First-principles data

When Au₄Cu₃Fe (space group Pmmm) is calculated with HSE06 hybrid DFT (remark: doubtful: it relaxed to a cell whose proportions differ from the given one's by over 8%), the formation enthalpy is -0.06 eV atom⁻¹. When AgBa₅Zn₄ (space group P4/mmm) is calculated with WC, the average volume per atom is 30.1 A^3/atom. When C₁₆H₁₆N₂S₄ (space group P1̄) is calculated with r2SCAN+D3(BJ), the average volume per atom is 10.6 A^3/atom. We ran GGA-PBEsol on BePb3S3Se (space group Pmmm) and found that its average volume per atom is 23.3 A^3/atom. We ran WC on CGe₆PbSi₆ (space group Cm) and found that its calculated VBM–CBM gap is 0.00 eV. When TiZn₇ (space group Fm3̄m) is calculated with PET-OMAD-S (machine-learned potential), the longitudinal sound velocity vl (polycrystalline) is 4.265 km s⁻¹, the speed of sound (shear waves, polycrystal) is 2.128 km s⁻¹ and the ΘD (elastic) is 292.7 K. When Br₆MnSr₂ (space group R3̄) is calculated with r2SCAN+rVV10, the average volume per atom is 31.9 A^3/atom. We ran HISS on FeLa₂LiO₆ (space group R3̄) (+1.5% uniaxial strain along [0001]) (remark: not the ground state) and found that its calculated VBM–CBM gap is 3.06 eV. When TiPt2S3Se3 (space group P3m1) is calculated with SCAN+rVV10, the average volume per atom is 20.4 A^3/atom. We ran r2SCAN meta-GGA on BiSb3Te6 (space group C2/m) (C2/m order with 37% unlike pairs) (remark: doubtful: it includes the strain energy of another functional's geometry) and found that its formation enthalpy is 0.02 eV atom⁻¹. We ran GGA-PBEsol on RhSi₂Zn (space group Pmmn) and found that its incompressibility is 143 GPa. We ran r2SCAN meta-GGA on Ag2CoSiTe4 (space group I-4) (remark: not the ground state) and found that its maximum local spin moment is 2.282 μ_B. When FeB-type SiTi (space group Pnma) (+1.2% shear strain between [001] and [100]) is calculated with GGA-PBEsol, the DOS within ~0.2 eV of EF is 0.299 states/eV per atom, the E_strain is 0.670 meV/atom and the τ_shear is 1.227 GPa. When GeNi₄Si (space group Pmn2₁) is calculated with TASK, the DOS within ~0.4 eV of EF is 0.383 states/eV per atom. We ran r2SCAN meta-GGA on GaPt₂Sc₃ (space group Immm) (+1% biaxial strain in the (010) plane) and found that its average volume per atom is 18.9 A^3/atom. We ran r2SCAN-L on AgCuSe₆ (space group C2/m) and found that its DOS within ~0.2 eV of EF is 0.355 states/eV per atom. We ran PET-OMat-S (machine-learned potential) on AuCuNiSr (space group Pm) and found that its average volume per atom is 21.3 A^3/atom. We ran r2SCAN+D3(BJ) on At₂Ca (space group P3̄m1) (+2% biaxial strain in the (0001) plane) and found that its calculated VBM–CBM gap is 3.46 eV. When Ag₅La (space group F4̄3m) is calculated with PET-OMAD-S (machine-learned potential) (remark: without LO-TO splitting), the highest Γ-point phonon frequency is 232 cm⁻¹. When In₃Ni₄Pd₃ (space group P2/m) is calculated with GGA-PBEsol, the incompressibility is 139 GPa. When Cr2MoVN4 (space group P-6m2) (P-6m2 order with 9% unlike pairs) is calculated with PBEsol+DMFT, the maximum long-time d-shell magnetic moment in the paramagnetic phase is 0.578 μ_B, the largest instantaneous d-shell magnetic moment is 1.984 μ_B and the quasiparticle mass enhancement is 1.453. We ran PET-OMat-S (machine-learned potential) on InKS₂ (space group Pna2₁) and found that its formation enthalpy is -0.93 eV atom⁻¹. We ran GGA-PBEsol on CuNb₂Sb₃ (space group P4̄m2) (remark: without LO-TO splitting) and found that its highest Γ-point phonon frequency is 229 cm⁻¹. We ran WC on Sr2Au2PAs (space group P-6m2) and found that its formation enthalpy is -0.94 eV atom⁻¹.